Computed values

## LiCa2AlSi2 (Ibam, orthorhombic)
DFT-PBEsol results
density: 2.28 g/cm³
energy above competing phases: -20 meV/atom
states at Fermi level: 0.15 per eV per atom

## Co2FeGa (Fm-3m, cubic)
DFT-r2SCAN results
density: 8.86 g/cm³
energy above competing phases: -14 meV/atom
cohesive energy: 4.49 eV/atom
states at Fermi level: 0.34 per eV per atom

## ScGeSe3 (R-3, rhombohedral)
r²SCAN+rVV10 results
density: 4.74 g/cm³
energy above competing phases: 12 meV/atom
cohesive energy: 4.39 eV/atom

## BaNb3O8 (Amm2, orthorhombic)
DFT-r2SCAN results
density: 5.44 g/cm³
energy above competing phases: 84 meV/atom
cohesive energy: 6.63 eV/atom
states at Fermi level: 0.24 per eV per atom

## Pb3Mg2GeV2O12 (I4_1/acd, tetragonal)
r²SCAN+U results
density: 6.51 g/cm³
energy above competing phases: 15 meV/atom

## Sc2Ru3In (P-3m1)
DFT-r2SCAN results
density: 8.62 g/cm³
energy above competing phases: 37 meV/atom
cohesive energy: 5.31 eV/atom
states at Fermi level: 0.77 per eV per atom

## Ba2TaNbO6 (Fm-3m)
DFT-r2SCAN results
density: 7.73 g/cm³
energy above competing phases: 18 meV/atom
cohesive energy: 6.69 eV/atom
states at Fermi level: 0.21 per eV per atom

## NaCa3Nb4O12 (Pmmn, orthorhombic)
DFT-r2SCAN results
density: 4.80 g/cm³
cohesive energy: 6.36 eV/atom
states at Fermi level: 0.242 per eV per atom

## BeCrO4 (I-4, tetragonal)
r²SCAN+U results
density: 2.33 g/cm³
energy above competing phases: 20 meV/atom

## YSc3Tc8 (P3m1, trigonal)
DFT-r2SCAN results
density: 8.12 g/cm³
energy above competing phases: 8 meV/atom
cohesive energy: 5.80 eV/atom
states at Fermi level: 1.07 per eV per atom

## ScS2 (C2/m, monoclinic)
DFT-r2SCAN results
density: 2.83 g/cm³
energy above competing phases: 74 meV/atom
cohesive energy: 5.07 eV/atom

## ThSbI (Pmmn, orthorhombic)
optB86b-vdW results
density: 6.58 g/cm³
energy above competing phases: 230 meV/atom